Computed values

BeCdZnTe$_3$ in P3m1, trigonal | HSE06 | a: 4.307 Å | cell parameter along the c axis: 10.72 Å
AlB$_2$PAs$_2$ in Imm2, orthorhombic | r2SCAN | a: 3.519 Å | cell length b: 10.56 Å | cell parameter along the c axis: 5.097 Å | mass per unit volume: 4.022 g/cm^3 | mean nearest-neighbour (NN) spacing: 2.077 Å | minimum nearest-neighbour distance: 1.984 Å
Ti$_4$Ru$_5$Ga in P4/mmm, tetragonal, silicon on the gallium site ($\mathrm{Si_{Ga}}$), 1 in 4 | r2SCAN | a: 3.061 Å | cell parameter along the c axis: 15.13 Å | mean distance between the dopant and its 14 nearest neighbours: 2.772 Å | volume change per atom: -0.419 %
Ba$_2$Mg$_3$AlGe$_4$ in P-4m2, tetragonal, arsenic on the germanium site ($\mathrm{As_{Ge}}$) (site 1 of 3), 25% As | r2SCAN | a: 4.755 Å | cell parameter along the c axis: 10.77 Å | mean distance between the dopant and its 4 nearest neighbours: 2.695 Å | volume change per atom: 0.727 %
AlAs (aluminum arsenide), Br replacing As, 1 out of 27 | r2SCAN | a: 5.688 Å | mean distance between the dopant and its 4 nearest neighbours: 2.750 Å | volume change per atom: 0.527 %
Sc3ZnAl3Ge2 in P31m, Ga substituting for Ge, 1 in 6 | r2SCAN | a: 6.796 Å | cell parameter along the c axis: 3.958 Å | mean distance between the dopant and its 9 nearest neighbours: 2.774 Å | volume change per atom: 0.223 %
InGa$_2$Al$_3$Sb$_6$ in Pm, monoclinic, zinc on the gallium site ($\mathrm{Zn_{Ga}}$) (site 1 of 2), 1 in 8 | r2SCAN | a: 6.225 Å | cell length b: 4.384 Å | cell parameter along the c axis: 13.21 Å | mean distance between the dopant and its 4 nearest neighbours: 2.632 Å | volume change per atom: -0.224 %
Sr$_4$SiGe$_3$ in Pmm2, orthorhombic, arsenic on the germanium site ($\mathrm{As_{Ge}}$) (site 3 of 3), 1 in 12 | r2SCAN | a: 4.161 Å | cell length b: 4.809 Å | cell parameter along the c axis: 11.39 Å | mean distance between the dopant and its 2 nearest neighbours: 2.720 Å | volume change per atom: -0.051 %
Sb4Te3 in R-3m, Ni substituting for Sb (3-fold site), 1 in 16 | PBEsol | a: 4.231 Å | cell parameter along the c axis: 39.87 Å | mean distance between the dopant and its 3 nearest neighbours: 2.613 Å | volume change per atom: -4.829 %
Ga$_4$AsSb$_3$ in I-42m, tetragonal, tin on the arsenic site ($\mathrm{Sn_{As}}$), 1 in 4 | r2SCAN | a: 6.032 Å | cell parameter along the c axis: 12.14 Å | mean distance between the dopant and its 4 nearest neighbours: 2.606 Å | volume change per atom: 1.455 %
Ba$_2$Au$_3$Zn$_4$Sn in C222, orthorhombic | r2SCAN | a: 6.564 Å | cell length b: 6.566 Å | cell parameter along the c axis: 10.79 Å
InGaP$_2$ in R3m, rhombohedral | r2SCAN | a: 4.014 Å | cell parameter along the c axis: 79.05 Å
Cs2ScCl5 in P4/mmm, S substituting for Cl (6-fold site), 1 in 20 | r2SCAN | a: 7.509 Å | cell parameter along the c axis: 5.048 Å | mean distance between the dopant and its 2 nearest neighbours: 2.510 Å | volume change per atom: 0.318 %
BaLa$_2$FeS$_5$ in I4/mcm, tetragonal, chromium on the iron site ($\mathrm{Cr_{Fe}}$), 1 in 4 | r2SCAN | a: 8.000 Å | cell parameter along the c axis: 13.67 Å | mean distance between the dopant and its 4 nearest neighbours: 2.309 Å | volume change per atom: 0.841 %
TiGeTe$_4$ in Cmc2$_1$, orthorhombic, antimony on the tellurium site ($\mathrm{Sb_{Te}}$) (site 4 of 4), 1 in 24 | r²SCAN+D3(BJ) | a: 3.871 Å | cell length b: 16.02 Å | cell parameter along the c axis: 10.85 Å | mean distance between the dopant and its 3 nearest neighbours: 2.845 Å | volume change per atom: -0.654 %
TlLaIn$_2$Cl$_6$ in R3, rhombohedral | PBEsol | a: 7.826 Å | mass per unit volume: 3.883 g/cm^3 | mean nearest-neighbour (NN) spacing: 2.866 Å | average distance d$_{avg}$ from In to the 6 nearest atoms: 3.127 Å